First-principles data

| compound | case | functional | remark | result |
|---|---|---|---|---|
| α-cristobalite SiO2(101) with 4.9 single silanols per nm² | O atom (in C6H14O3V; bonded to V; accepting an H bond from O) of the adsorbed product of the step O-H* + VO(OiPr)3 → O-VO(OiPr)2* + iPrOH, coverage 0.61 per nm² | HSE06 ΔSCF on r2SCAN+rVV10 geometries | its lab check passed, but had no case like this; the product may have lower forms | O 1s core ionization energy (relative to the vacuum level of the surface with no adsorbate, calibrated using one experimental peak) 537.02 eV; O 1s core-level shift with respect to the substrate line -0.93 eV |
| a-InGaZnO4 (6.9 OH/nm²) | surface O atom (bonded to Zn and Ga, and to Si of the adsorbate; 0.5 Å below the adsorbate-free surface's top heavy atom) beside reacted SiH2Cl2 (split into ClH2Si (on O) and Cl (on Ga)), coverage 0.86 × 10¹⁴ cm⁻² | r2SCAN ΔSCF on r2SCAN+rVV10 geometries | its lab check passed, but had no case like this; one small patch, and a learned potential made the glass; the surface is metastable, as it has a lower form; other products may be lower | O 1s core ionization energy (relative to the vacuum level of the surface with no adsorbate, calibrated using one experimental peak) 536.33 eV; O 1s core-level shift with respect to the substrate line 1.78 eV; O 1s XPS shift due to initial-state effects, measured from the substrate's own peak 0.83 eV; core-hole screening contribution to the O 1s BE shift relative to the substrate signal 0.95 eV |
| a-HfO2 (6.7 OH/nm²) | surface O atom (bonded to 3 Hf; 3.9 Å below the adsorbate-free surface's top heavy atom) beside intact adsorbed AlMe3, coverage 0.84 × 10¹⁴ cm⁻² | HSE06 ΔSCF on r2SCAN+rVV10 geometries | its lab check passed, but had no case like this; one small patch, and a learned potential made the glass; a bond of the surface opens | O 1s core ionization energy (relative to the vacuum level of the surface with no adsorbate, calibrated using one experimental peak) 534.28 eV; O 1s core-level shift with respect to the substrate line -0.07 eV |
| (-111)-oriented monoclinic ZrO2 after surface hydroxylation (4.5 × 10¹⁴ OH/cm² in bridging sites) | surface O atom (bonded to Zr, and to Zr of the adsorbate; 0.4 Å above the adsorbate-free surface's top heavy atom) beside the adsorbed product of the step O-Zr(C5H5)(NMe2)2* + O3 → O-Zr(NMe2)2(C5H5O3)* (earlier: ZrCp(NMe2)3 binds at O-H and loses NMe2 as HNMe2), coverage 0.75 × 10¹⁴ cm⁻² | r2SCAN ΔSCF on r2SCAN+rVV10 geometries | its lab check passed, but had no case like this; the product may have lower forms | O 1s core ionization energy (relative to the vacuum level of the surface with no adsorbate, calibrated using one experimental peak) 534.46 eV; O 1s core-level shift with respect to the substrate line -0.20 eV; O 1s XPS shift due to initial-state effects, measured from the substrate's own peak -0.11 eV; core-hole screening contribution to the O 1s BE shift relative to the substrate signal -0.09 eV |
| bare alpha-Al2O3 (0001) | O atom (bonded to H and O, and to Al of the surface) of intact adsorbed H2O2, coverage 0.73 × 10¹⁴ cm⁻² | r2SCAN ΔSCF on r2SCAN+rVV10 geometries | less sure, as electrons probably drifted into a level that the hole pulls down | O 1s core ionization energy (relative to the vacuum level of the surface with no adsorbate, calibrated using one experimental peak) 540.77 eV; O 1s core-level shift with respect to the substrate line 5.43 eV; core-hole screening contribution to the O 1s BE shift relative to the substrate signal 0.78 eV |
| Mo(110), with half a layer of O in threefold hollows (2×1) | O atom (in CH3O; bonded to C, and to 3 Mo of the surface) of the adsorbed product of the step MeOH → OMe* + H* (MeOH dissociates at a bond to H), coverage 0.89 per nm² | PBEsol ΔSCF on r2SCAN+rVV10 geometries | the product may have lower forms | O 1s core-level binding energy relative to EF (calibrated against one experimental peak) 532.20 eV |
| HfO2/SiO2 on Si(001) (model 2) | mean line of the regular O atoms inside the amorphous HfO2 in a stack | r2SCAN ΔSCF on HSE06 geometries | one small model of the interface; includes this model's interface dipole | O 1s core-level binding energy referenced to the Si VBM, calibrated against one measured line 530.77 eV |
| bare TiN(100) | O atom (in C5H9O2; bonded to C, and to Ti of the surface; one of 2 alike) of reacted tBuCOOH (split into C5H9O2 (on Ti) and H (on Ti)), coverage 0.86 per nm² | r2SCAN ΔSCF on r2SCAN+rVV10 geometries | its lab check passed, but had no case like this; other products may be lower | O 1s core-level binding energy relative to EF (calibrated against one experimental peak) 532.02 eV |
| Ru(0001) with one hcp-bound O atom per four top-layer Ru atoms (2×2 periodicity) | O atom (bonded to C, and to Ru of the surface) of intact adsorbed MeCHO, coverage 0.99 × 10¹⁴ cm⁻² | r2SCAN ΔSCF on r2SCAN+rVV10 geometries | - | O 1s core-level binding energy relative to EF (calibrated against one experimental peak) 532.08 eV |
| H/Si(100)-(2×1) (1 ML, one H per dimer atom) | O atom (in C3CoNO4; bonded to C; one of 3 alike) of reacted Co(CO)3(NO) (inserted into a surface Si-Si bond), coverage 0.85 × 10¹⁴ cm⁻² | r2SCAN ΔSCF on r2SCAN+rVV10 geometries | its lab check passed, but had no case like this; other products may be lower; less sure, as electrons probably drifted into a level that the hole pulls down | O 1s core ionization energy (relative to the vacuum level of the surface with no adsorbate, calibrated using one experimental peak) 538.02 eV |
| (010) β-Ga2O3 hydroxylated to 5.8 bridging and 5.8 terminal OH/nm² | surface O atom (bonded to Ga, and to Si of the adsorbate; accepting 2 H bonds from O; 0.5 Å below the adsorbate-free surface's top heavy atom) beside the adsorbed product of the step O-H* + SiMe3(NMe2) → O-SiMe3* + HNMe2, coverage 0.73 × 10¹⁴ cm⁻² | PBEsol ΔSCF on r2SCAN+rVV10 geometries | its lab check passed, but had no case like this; the product may have lower forms | O 1s core ionization energy (relative to the vacuum level of the surface with no adsorbate, calibrated using one experimental peak) 535.77 eV; O 1s core-level shift with respect to the substrate line 0.00 eV |